Calculated properties

| Crystal | Space group | Case | Method | Workfunction [eV] |
|---|---|---|---|---|
| (110)-oriented TlCdLi2 surface | #216 | 9.5 Å thick | DFT (PBEsol) | 4.0 |